According to PBE+D3, monoclinic Ga4In2SeS5 (Cm) has a theoretical band gap of 1.0 eV. At the PW91 level, the (11-20) surface of Cd3SeTe2 (P3m1) (6.7 Å film) shows an electron affinity χ of 3.8 eV. According to r2SCAN, cubic AgTe3 (Im-3m) has a formation enthalpy of 0.0 eV atom⁻¹. At the LDA level, a bismuth dopant on a tin site (BiSn) in hexagonal SnWSe4 (P-6m2) (site fraction 1/4) shows a density of states N(E) averaged over approximately E_F ± 0.4 eV of 0.344 states/eV per atom. At the PET-OMat-S+D3(BJ) (machine-learned potential) level, As substituting for Te (site 1 of 3) in Sb4Se3Te3 (Pm) (1 in 12) shows a substitution energy of 0.6 eV. At the PBEsol level, a neutral Si-on-C antisite in CSi5N8 (I-4) (56-atom cell, from the pure elements) (remark: doubtful) shows a defect formation energy of -5.2 eV. At the HSE06 level, a thin (010)-oriented layer of Hg2CdTe3 (around 14 Å thick, {110} surface in the parent cubic setting, substitutional Se on the outermost Te sites) shows an E_vac − E_VBM of 5.6 eV. At the PET-MAD-S 1.6 (machine-learned potential) level, hexagonal TiGeO4 (P6_3mc) shows a mean atomic volume of 22 A^3/atom. At the MACE-MPA-0 (machine-learned potential) level, monoclinic AlInS2O (C2) shows a mean atomic volume of 17 A^3/atom. At the PW91 level, the (11-20) surface of In2GaSbAs2 (P3m1) (6.5 Å film) shows an E_vac − E_VBM of 4.8 eV. At the PBEsol level, the (110) surface of TiCo2Al (P4/mmm) (8.3 Å film) shows a density of states N(E) averaged over approximately E_F ± 0.2 eV of 0.454 states/eV per atom. At the LDA level, a rock-salt indium(III) arsenide(001) slab (17.3 Å thick layer) shows a density of states N(E) averaged over approximately E_F ± 0.2 eV of 0.615 states/eV per atom.